Simulation summary

PBE gives InGa2AsSb2 (No. 156) an energy of formation of -0.15 eV per atom.
SevenNet-l3i5 (machine-learned potential) gives the point defect V_Na⁰ in NaSr2O6Cl (No. 225) (40-atom supercell, elemental reference states) a defect formation energy of 2.84 eV.